Calculated properties

With r²SCAN, we obtain for a substitutional Pd impurity at the Co site (next to 8 Co and 4 Fe) in FeCo₂Ni₂ intermetallic in I4mm (1 out of 18) a DOS near E_F (about ±0.4 eV) of 0.849 states/eV per atom, a spin polarization P close to the Fermi level of -66.49 %, a cell spin magnetic moment of 68.52 Bohr magnetons and a max. atomic spin moment m_s of 2.961 Bohr magnetons.

With r²SCAN, we obtain for strontium platinum nickel germanide (Sr₂PtNi₃Ge₄) in C222 a DOS near E_F (about ±0.4 eV) of 0.548 states/eV per atom.

With vdW-DF2, we obtain for a neutral vacancy on the Pd sublattice (site 1 of 3) in barium palladium gold antimonide (Ba₂Pd₄AuSb₃) in P4̄m2 (periodic cell with 30 atoms) a DOS near E_F (about ±0.4 eV) of 0.514 states/eV per atom.

With r²SCAN, we obtain for a substitutional Sb impurity at the Ge site (12-fold site) in vanadium germanide (V₁₀Ge₇) in P3̄1m (1 out of 14) a DOS near E_F (about ±0.4 eV) of 0.754 states/eV per atom.

With TM, we obtain for Ta2N in P-31m a DOS near E_F (about ±0.4 eV) of 0.372 states/eV per atom.

Calculations on Zr₄PtIn₃ intermetallic in P4/mmm with vdW-DF2 yield a DOS near E_F (about ±0.4 eV) of 0.770 states/eV per atom.

With PBEsol+D3(BJ), we obtain for a neutral Pd-on-U antisite in UPd2Al3 in P6/mmm (36-atom cell) (remark: not the ground state) a DOS near E_F (about ±0.4 eV) of 1.175 states/eV per atom, a spin polarization P close to the Fermi level of 57.76 %, a cell spin magnetic moment of 10.54 Bohr magnetons and a max. atomic spin moment m_s of 1.936 Bohr magnetons.

Calculations on a substitutional Li impurity at the Zr site in rock-salt zirconium nitride in Fm3̄m (12.5% Li doping) with HSE yield a DOS near E_F (about ±0.4 eV) of 0.210 states/eV per atom.

With GGA-PBEsol, we obtain for a substitutional Y impurity at the Zr site in zirconium rhodium germanide (Zr₄RhGe) in I422 (1 out of 16) a DOS near E_F (about ±0.4 eV) of 0.986 states/eV per atom.

With GGA-PBEsol, we obtain for a neutral vacancy on the Sn sublattice (site 5 of 5) in Sn₅C₃Ge₂ in P3m1 (periodic cell with 30 atoms) a DOS near E_F (about ±0.4 eV) of 0.196 states/eV per atom.

Calculations on a substitutional C impurity at the N site in vanadium platinum nitride (V₃PtN) in Pm3̄m (1 out of 7) with HSE yield a DOS near E_F (about ±0.4 eV) of 0.618 states/eV per atom.

Calculations on a substitutional Si impurity at the S site (next to 2 Cu and 2 Ge) in Cu₂GeS₃ (copper germanium sulfide) in Imm2 (1 out of 15) with LDA yield a DOS near E_F (about ±0.4 eV) of 0.250 states/eV per atom.

With r²SCAN+rVV10, we obtain for a substitutional Ni impurity at the Co site in tetragonal Heusler Rh₂CoSb (1 out of 8) a DOS near E_F (about ±0.4 eV) of 0.378 states/eV per atom, a spin polarization P close to the Fermi level of -12.32 %, a cell spin magnetic moment of 17.36 Bohr magnetons and a max. atomic spin moment m_s of 1.999 Bohr magnetons.

Calculations on Ca2Au4Zn3Ga in C222 with GGA-PBEsol yield a DOS near E_F (about ±0.4 eV) of 0.412 states/eV per atom.

With GGA-PBEsol, we obtain for a neutral vacancy on the As sublattice in Zr₄Sb₂AsP in P3̄m1 (periodic cell with 32 atoms) a DOS near E_F (about ±0.4 eV) of 0.455 states/eV per atom.

With HSE, we obtain for Cd substituting for Al (next to 6 Al and 6 V) in V2Al3 in P4/m (1 in 18) a DOS near E_F (about ±0.4 eV) of 0.421 states/eV per atom.